DFT results

Calculations on NaVO(PO4) (Cmme) with r²SCAN yield a magnetic moment of 0.00 Bohr magnetons per atom.